First-principles data

Task: estimate the r²SCAN result for CdZnIn4O8 (space group F-43m) (+0.75% uniaxial strain along [001]).
Answer: E$_{strain}$ 0.238 meV atom⁻¹ and tension-positive uniaxial stress 0.793 GPa